Simulation summary

| formula | space group | system | functional | remark | result |
|---|---|---|---|---|---|
| ZrTi3Nb3 | P21/m | (010) surface, 11.8 Å film | PBEsol | - | E_vac − E_F 4.49 eV |
| Sn₂PtS₂Se₄ | No. 156 | neutral vacancy on the selenium sublattice (V_{Se}) (site 3 of 4), vs. pure elements, 63 atoms/cell | rev-vdW-DF2 | doubtful: it includes the strain energy of another functional's geometry | defect formation energy 2.11 eV |